First-principles data

formula, space group, case, method, remark, electronic density of states near the Fermi level (within about 0.4 eV) [states/eV per atom], maximum local spin moment [μ_B]
V3Mn2Al2, R-3m, "neutral vanadium vacancy defect (4-fold site), 28-atom cell", MGGAC, doubtful, 0.529, 3.460